First-principles data

Compound & Space group & Case & Method & Remark & Result \\
\hline
wurtzite ZnO & P63mc & Ag on Zn's site next to a vacancy of O, charge +1, atom: Ag with 3 O at 2.28 Å, part of the defect & PBEsol ΔSCF on r2SCAN geometries & such values missed their lab check, which had only other elements & core-level Ag 3d binding-energy shift (relative to Ag on Zn's site at charge -1) 1.73 eV \\
monoclinic ZrO2 & P21/c & Ag on Zr's site, charge -1, atom: Ag with 4 O at 1.96 to 2.04 Å, part of the defect & HSE06 ΔSCF on r2SCAN geometries & such values missed their lab check, which had only other elements & core-level Ag 3d binding-energy shift (relative to Ag on Zr's site at charge -3) 4.61 eV \\
β-Si3N4 & P63/m & interstitial Ag, charge -1, atom: Ag with 5 Si at 2.51 to 3.08 Å and 9 N at 2.52 to 2.97 Å, part of the defect & PBEsol ΔSCF on r2SCAN geometries & such values missed their lab check, which had only other elements & core-level Ag 3d binding-energy shift (relative to Ag on Si's site at charge -3) 2.22 eV \\